| formula | symmetry | system | theory | remark | result |
|---|---|---|---|---|---|
| platinum (Pt) | Fm-3m | freestanding 4.07 nm thick membrane with (111) surface orientation, made, at 300 K, for charge transport in the [1-21] direction in a slab of 18 atomic planes | PBEsol + non-self-consistent spin-orbit coupling | not checked against measurements | width-normalised ballistic conductance for a chemical potential shift of -0.2 eV 85.1 G₀/nm; width-normalised ballistic conductance for a chemical potential shift of -0.1 eV 87.0 G₀/nm; width-normalised ballistic conductance for a chemical potential shift of +0.1 eV 68.3 G₀/nm; width-normalised ballistic conductance for a chemical potential shift of +0.2 eV 60.9 G₀/nm |
| niobium metal (Nb) | Im-3m | freestanding 0.5 nm thick membrane with (100) surface orientation, made, at 300 K, for charge transport in the [001] direction in a slab of 3 atomic planes | RPBE on rescaled r2SCAN geometries | not checked against measurements | width-normalised ballistic conductance for a chemical potential shift of -0.2 eV 8.45 G₀/nm; width-normalised ballistic conductance for a chemical potential shift of -0.1 eV 8.17 G₀/nm; width-normalised ballistic conductance for a chemical potential shift of +0.1 eV 5.18 G₀/nm; width-normalised ballistic conductance for a chemical potential shift of +0.2 eV 3.98 G₀/nm |
| gold (Au) | Fm-3m | freestanding 0.62 nm thick membrane with (100) surface orientation, made, at 300 K, for charge transport in the [011] direction in a slab of 3 atomic planes | r²SCAN | not checked against measurements | ballistic conductance per unit width 7.68 G₀/nm; area-normalized ballistic conductance 0.961 ×10¹⁵ S/m²; (G_bal/A)/(G_bal/A)_bulk 1.06; conductivity ratio σ/σ_bulk assuming equal, constant relaxation times 1.10 |
| wolfram (W) | Im-3m | freestanding 0.63 nm thick membrane with (100) surface orientation, made, at 300 K, for charge transport in the [011] direction in a slab of 4 atomic planes | RPBE on rescaled r2SCAN geometries | not checked against measurements; functionals differ widely on its moments | ballistic conductance per unit width 8.21 G₀/nm; area-normalized ballistic conductance 0.994 ×10¹⁵ S/m²; (G_bal/A)/(G_bal/A)_bulk 1.21; conductivity ratio σ/σ_bulk assuming equal, constant relaxation times 0.543 |
| CoAl | Pm-3m | free-standing 0.8 nm thick (110) film, 4 atomic layers, 300 K, current along [1-10] | r2SCAN on rescaled PBEsol geometries | not checked against measurements | ballistic conductance per unit width 6.10 G₀/nm; area-normalized ballistic conductance 0.593 ×10¹⁵ S/m²; (G_bal/A)/(G_bal/A)_bulk 1.56; conductivity ratio σ/σ_bulk assuming equal, constant relaxation times 1.13 |
| cobalt monosilicide (CoSi) | P2_13 | freestanding 2.41 nm thick membrane with (100) surface orientation, made, 44 atomic layers, both surfaces Co/Si-terminated and cut 0.87 Å above the next Co/Si plane, T = 300 K, transport along the higher-conductivity in-plane <100> direction | PBEsol on rescaled r2SCAN geometries | not checked against measurements; functionals differ widely on its moments | ballistic conductance per unit width 6.34 G₀/nm; area-normalized ballistic conductance 0.203 ×10¹⁵ S/m²; (G_bal/A)/(G_bal/A)_bulk 2.69; conductivity ratio σ/σ_bulk assuming equal, constant relaxation times 2.26 |
| Co | Fm-3m | free-standing 1.8 nm thick (111) film, 9 atomic layers, 300 K, current along [10-1] | RPBE on rescaled PBEsol geometries | not checked against measurements; a lower magnetic state may have been missed | ballistic conductance per unit width 29.4 G₀/nm; area-normalized ballistic conductance 1.23 ×10¹⁵ S/m²; (G_bal/A)/(G_bal/A)_bulk 0.773; conductivity ratio σ/σ_bulk assuming equal, constant relaxation times 0.795; majority-spin fraction of the ballistic conductance 42 % |
| ruthenium monoaluminide (RuAl) | Pm-3m | freestanding 0.75 nm thick membrane with (100) surface orientation, made, 5-atomic-layer slab, Al termination on both surfaces, 300 K, current ∥ [010] | PBEsol on rescaled r2SCAN geometries | not checked against measurements | width-normalised ballistic conductance for a chemical potential shift of -0.2 eV 6.27 G₀/nm; width-normalised ballistic conductance for a chemical potential shift of -0.1 eV 5.55 G₀/nm; width-normalised ballistic conductance for a chemical potential shift of +0.1 eV 4.61 G₀/nm; width-normalised ballistic conductance for a chemical potential shift of +0.2 eV 4.39 G₀/nm |
| nickel disilicide (NiSi2) | Fm-3m | freestanding 1.14 nm thick membrane with (110) surface orientation, made, at 300 K, for charge transport in the [001] direction in a slab of 6 atomic planes | PBEsol on rescaled r2SCAN geometries | not checked against measurements | width-normalised ballistic conductance for a chemical potential shift of -0.2 eV 7.24 G₀/nm; width-normalised ballistic conductance for a chemical potential shift of -0.1 eV 7.69 G₀/nm; width-normalised ballistic conductance for a chemical potential shift of +0.1 eV 7.80 G₀/nm; width-normalised ballistic conductance for a chemical potential shift of +0.2 eV 8.20 G₀/nm |
| moly disilicide (MoSi2) | I4/mmm | freestanding 1.13 nm thick membrane with (110) surface orientation, made, at 300 K, for charge transport in the [1-10] direction in a slab of 5 atomic planes | PBEsol on rescaled r2SCAN geometries | not checked against measurements | width-normalised ballistic conductance for a chemical potential shift of -0.2 eV 4.60 G₀/nm; width-normalised ballistic conductance for a chemical potential shift of -0.1 eV 5.37 G₀/nm; width-normalised ballistic conductance for a chemical potential shift of +0.1 eV 7.62 G₀/nm; width-normalised ballistic conductance for a chemical potential shift of +0.2 eV 8.61 G₀/nm |
| nickel monosilicide (NiSi) | Pnma | freestanding 1.84 nm thick membrane with (010) surface orientation, made, thickness: 11 atomic layers, top-side adsorbate: ordered N at 3.5 atoms/nm², temperature: 300 K, transport direction: [100] | r²SCAN | not checked against measurements | width-normalised ballistic conductance for a chemical potential shift of -0.2 eV 11.1 G₀/nm; width-normalised ballistic conductance for a chemical potential shift of -0.1 eV 11.1 G₀/nm; width-normalised ballistic conductance for a chemical potential shift of +0.1 eV 12.1 G₀/nm; width-normalised ballistic conductance for a chemical potential shift of +0.2 eV 12.8 G₀/nm |
| titanium mononitride (TiN) | Fm-3m | freestanding 0.64 nm thick membrane with (100) surface orientation, made, thickness: 3 atomic layers, top-side adsorbate: ordered N at 5.6 atoms/nm², temperature: 300 K, transport direction: [011] | r²SCAN | not checked against measurements; the adsorbed layer is unstable against desorbing as molecules | ballistic conductance per unit width 7.33 G₀/nm; area-normalized ballistic conductance 0.894 ×10¹⁵ S/m²; (G_bal/A)/(G_bal/A)_bulk 0.711; conductivity ratio σ/σ_bulk assuming equal, constant relaxation times 0.586; G_bal/G_bal,clean along the same crystal direction 0.759 |
| copper (Cu) | Fm-3m | freestanding 0.54 nm thick membrane with (100) surface orientation, made, at 300 K, for charge transport in the [001] direction in a slab of 3 atomic planes | r²SCAN | not checked against measurements | ballistic conductance per unit width 8.28 G₀/nm; area-normalized ballistic conductance 1.20 ×10¹⁵ S/m²; (G_bal/A)/(G_bal/A)_bulk 1.08; conductivity ratio σ/σ_bulk assuming equal, constant relaxation times 1.05 |
| iridium (Ir) | Fm-3m | freestanding 1.16 nm thick membrane with (100) surface orientation, made, thickness: 6 atomic layers, top-side adsorbate: ordered Cl at 6.7 atoms/nm², temperature: 300 K, transport direction: [011] | r²SCAN | not checked against measurements | width-normalised ballistic conductance for a chemical potential shift of -0.2 eV 19.9 G₀/nm; width-normalised ballistic conductance for a chemical potential shift of -0.1 eV 18.1 G₀/nm; width-normalised ballistic conductance for a chemical potential shift of +0.1 eV 17.2 G₀/nm; width-normalised ballistic conductance for a chemical potential shift of +0.2 eV 17.0 G₀/nm |
| TiAl | P4/mmm | free-standing 0.61 nm thick (001) film, indices of the four-atom cell, 3 atomic layers, both faces Al-terminated, 300 K, current along [100] | RPBE on rescaled r2SCAN geometries | not checked against measurements | width-normalised ballistic conductance for a chemical potential shift of -0.2 eV 4.66 G₀/nm; width-normalised ballistic conductance for a chemical potential shift of -0.1 eV 3.62 G₀/nm; width-normalised ballistic conductance for a chemical potential shift of +0.1 eV 2.83 G₀/nm; width-normalised ballistic conductance for a chemical potential shift of +0.2 eV 3.90 G₀/nm |
| metallic rhodium (Rh) | Fm-3m | freestanding 0.67 nm thick membrane with (110) surface orientation, made, thickness: 5 atomic layers, top-side adsorbate: ordered O at 9.8 atoms/nm², temperature: 300 K, transport direction: [001] | RPBE on rescaled r2SCAN geometries | not checked against measurements; functionals differ widely on its moments | width-normalised ballistic conductance for a chemical potential shift of -0.2 eV 8.27 G₀/nm; width-normalised ballistic conductance for a chemical potential shift of -0.1 eV 7.64 G₀/nm; width-normalised ballistic conductance for a chemical potential shift of +0.1 eV 7.96 G₀/nm; width-normalised ballistic conductance for a chemical potential shift of +0.2 eV 8.23 G₀/nm |
| copper dialuminide (CuAl2) | I4/mcm | freestanding 0.57 nm thick membrane with (110) surface orientation, made, 5-layer slab, Al-terminated on both sides, outermost Al–Al interlayer spacing 1.35 Å before relaxation, ordered O adlayer on the top surface at 4.9 atoms/nm², transport along [001] at 300 K | RPBE on rescaled r2SCAN geometries | not checked against measurements | ballistic conductance per unit width 3.22 G₀/nm; area-normalized ballistic conductance 0.433 ×10¹⁵ S/m²; (G_bal/A)/(G_bal/A)_bulk 0.383; conductivity ratio σ/σ_bulk assuming equal, constant relaxation times 0.246; G_bal/G_bal,clean along the same crystal direction 0.485 |
| rhodium monosilicide (RhSi) | P2_13 | freestanding 0.81 nm thick membrane with (111) surface orientation, made, 12 atomic layers thick, inequivalent surfaces, Rh termination on top, cleaved 0.81 Å above the next Si plane, current in the [1-21] direction at 300 K | PBEsol + non-self-consistent spin-orbit coupling on rescaled r2SCAN geometries | not checked against measurements; very sensitive to the Fermi level | width-normalised ballistic conductance for a chemical potential shift of -0.2 eV 2.67 G₀/nm; width-normalised ballistic conductance for a chemical potential shift of -0.1 eV 3.56 G₀/nm; width-normalised ballistic conductance for a chemical potential shift of +0.1 eV 1.13 G₀/nm; width-normalised ballistic conductance for a chemical potential shift of +0.2 eV 0.120 G₀/nm |
| TaN | P-6m2 | free-standing 0.72 nm thick (0001) film, 5 atomic layers, both faces Ta-terminated, with 6.7 Cl atoms/nm² adsorbed in an ordered layer on the top face, 300 K, current along [1-100] | PBEsol + non-self-consistent spin-orbit coupling on rescaled r2SCAN geometries | not checked against measurements; a slightly lower magnetic state may exist; the adsorbed atoms are so close that they probably repel and overlap | ballistic conductance per unit width 4.27 G₀/nm; area-normalized ballistic conductance 0.461 ×10¹⁵ S/m²; (G_bal/A)/(G_bal/A)_bulk 24.3; conductivity ratio σ/σ_bulk assuming equal, constant relaxation times 21.4 |
| zirconium mononitride (ZrN) | Fm-3m | freestanding 0.69 nm thick membrane with (100) surface orientation, made, at 300 K, for charge transport in the [001] direction in a slab of 3 atomic planes | r²SCAN | not checked against measurements | width-normalised ballistic conductance for a chemical potential shift of -0.2 eV 7.04 G₀/nm; width-normalised ballistic conductance for a chemical potential shift of -0.1 eV 7.67 G₀/nm; width-normalised ballistic conductance for a chemical potential shift of +0.1 eV 8.10 G₀/nm; width-normalised ballistic conductance for a chemical potential shift of +0.2 eV 8.00 G₀/nm |
| IrAl | Pm-3m | free-standing 1.06 nm thick (110) film, 5 atomic layers, with 7.9 H atoms/nm² adsorbed in an ordered layer on the top face, 300 K, current along [001] | r²SCAN | not checked against measurements | ballistic conductance per unit width 8.51 G₀/nm; area-normalized ballistic conductance 0.623 ×10¹⁵ S/m²; (G_bal/A)/(G_bal/A)_bulk 1.93; conductivity ratio σ/σ_bulk assuming equal, constant relaxation times 1.92; G_bal/G_bal,clean along the same crystal direction 0.788 |
| elemental silver (Ag) | Fm-3m | freestanding 3.08 nm thick membrane with (100) surface orientation, made, at 300 K, for charge transport in the [011] direction in a slab of 15 atomic planes | RPBE on rescaled r2SCAN geometries | not checked against measurements | width-normalised ballistic conductance for a chemical potential shift of -0.2 eV 33.9 G₀/nm; width-normalised ballistic conductance for a chemical potential shift of -0.1 eV 34.0 G₀/nm; width-normalised ballistic conductance for a chemical potential shift of +0.1 eV 33.9 G₀/nm; width-normalised ballistic conductance for a chemical potential shift of +0.2 eV 34.4 G₀/nm |
| titanium disilicide (TiSi2) | Fddd | freestanding 2.34 nm thick membrane with (001) surface orientation, made, [100] transport at 300 K, thickness of 11 atomic layers, lattice parameters ordered a < b < c | r²SCAN | not checked against measurements | ballistic conductance per unit width 15.3 G₀/nm; area-normalized ballistic conductance 0.507 ×10¹⁵ S/m²; (G_bal/A)/(G_bal/A)_bulk 0.758; conductivity ratio σ/σ_bulk assuming equal, constant relaxation times 0.562 |
| RhAl | Pm-3m | free-standing 0.45 nm thick (100) film, 3 atomic layers, both faces Al-terminated, 300 K, current along [010] | PBEsol on rescaled r2SCAN geometries | not checked against measurements; the relaxation wasn't fully converged; functionals differ widely on its moments | width-normalised ballistic conductance for a chemical potential shift of -0.2 eV 5.18 G₀/nm; width-normalised ballistic conductance for a chemical potential shift of -0.1 eV 6.32 G₀/nm; width-normalised ballistic conductance for a chemical potential shift of +0.1 eV 7.37 G₀/nm; width-normalised ballistic conductance for a chemical potential shift of +0.2 eV 7.32 G₀/nm |
| ruthenium metal (Ru) | P6_3/mmc | freestanding 2.99 nm thick membrane with (0001) surface orientation, made, thickness: 14 atomic layers, top-side adsorbate: ordered N at 7.9 atoms/nm², temperature: 300 K, transport direction: [11-20] | RPBE on rescaled r2SCAN geometries | not checked against measurements | ballistic conductance per unit width 48.8 G₀/nm; area-normalized ballistic conductance 1.25 ×10¹⁵ S/m²; (G_bal/A)/(G_bal/A)_bulk 0.874; conductivity ratio σ/σ_bulk assuming equal, constant relaxation times 0.651; G_bal/G_bal,clean along the same crystal direction 0.847 |
| osmium (Os) | P6_3/mmc | freestanding 1.78 nm thick membrane with (11-20) surface orientation, made, at 300 K, for charge transport in the [0001] direction in a slab of 13 atomic planes | PBEsol on rescaled r2SCAN geometries | not checked against measurements; the relaxation wasn't fully converged; functionals differ widely on its moments | width-normalised ballistic conductance for a chemical potential shift of -0.2 eV 21.4 G₀/nm; width-normalised ballistic conductance for a chemical potential shift of -0.1 eV 22.5 G₀/nm; width-normalised ballistic conductance for a chemical potential shift of +0.1 eV 23.3 G₀/nm; width-normalised ballistic conductance for a chemical potential shift of +0.2 eV 22.1 G₀/nm |
| MoP | P-6m2 | free-standing 4.93 nm thick (0001) film, 31 atomic layers, both faces Mo-terminated, 300 K, current along [1-100] | PBEsol + non-self-consistent spin-orbit coupling on rescaled r2SCAN geometries | not checked against measurements | width-normalised ballistic conductance for a chemical potential shift of -0.2 eV 38.2 G₀/nm; width-normalised ballistic conductance for a chemical potential shift of -0.1 eV 38.6 G₀/nm; width-normalised ballistic conductance for a chemical potential shift of +0.1 eV 36.5 G₀/nm; width-normalised ballistic conductance for a chemical potential shift of +0.2 eV 35.6 G₀/nm |
| cobalt disilicide (CoSi2) | Fm-3m | freestanding 0.75 nm thick membrane with (110) surface orientation, made, thickness: 4 atomic layers, top-side adsorbate: ordered N at 5 atoms/nm², temperature: 300 K, transport direction: [001] | r²SCAN | not checked against measurements | ballistic conductance per unit width 4.19 G₀/nm; area-normalized ballistic conductance 0.432 ×10¹⁵ S/m²; (G_bal/A)/(G_bal/A)_bulk 0.545; conductivity ratio σ/σ_bulk assuming equal, constant relaxation times 0.214; G_bal/G_bal,clean along the same crystal direction 0.655 |
| molybdenum (Mo) | Im-3m | freestanding 0.46 nm thick membrane with (111) surface orientation, made, at 300 K, for charge transport in the [10-1] direction in a slab of 5 atomic planes | r²SCAN | not checked against measurements; very sensitive to the Fermi level | ballistic conductance per unit width 1.54 G₀/nm; area-normalized ballistic conductance 0.263 ×10¹⁵ S/m²; (G_bal/A)/(G_bal/A)_bulk 0.228; conductivity ratio σ/σ_bulk assuming equal, constant relaxation times 0.0654 |
| iridium monosilicide (IrSi) | Pnma | freestanding 0.42 nm thick membrane with (101) surface orientation, made, 6-atomic-layer slab, both surfaces Ir-terminated, unrelaxed spacing of 0.21 Å to the subsurface Si layer, T = 300 K, transport along [10-1] | PBEsol on rescaled r2SCAN geometries | not checked against measurements; partly reconstructed from the ideal cut | ballistic conductance per unit width 2.25 G₀/nm; area-normalized ballistic conductance 0.421 ×10¹⁵ S/m²; (G_bal/A)/(G_bal/A)_bulk 1.55; conductivity ratio σ/σ_bulk assuming equal, constant relaxation times 2.14 |
| platinum monosilicide (PtSi) | Pnma | freestanding 0.84 nm thick membrane with (100) surface orientation, made, 12-atomic-layer slab, both surfaces Si-terminated, unrelaxed spacing of 0.96 Å to the subsurface Pt layer, T = 300 K, transport along [001] | PBEsol on rescaled r2SCAN geometries | not checked against measurements | ballistic conductance per unit width 3.79 G₀/nm; area-normalized ballistic conductance 0.351 ×10¹⁵ S/m²; (G_bal/A)/(G_bal/A)_bulk 0.881; conductivity ratio σ/σ_bulk assuming equal, constant relaxation times 0.589 |
| tungsten monocarbide (WC) | P-6m2 | freestanding 1.17 nm thick membrane with (11-20) surface orientation, made, at 300 K, for charge transport in the [1-100] direction in a slab of 8 atomic planes | PBEsol + non-self-consistent spin-orbit coupling on rescaled r2SCAN geometries | not checked against measurements; functionals differ widely on its moments | ballistic conductance per unit width 4.36 G₀/nm; area-normalized ballistic conductance 0.291 ×10¹⁵ S/m²; (G_bal/A)/(G_bal/A)_bulk 0.977; conductivity ratio σ/σ_bulk assuming equal, constant relaxation times 0.628 |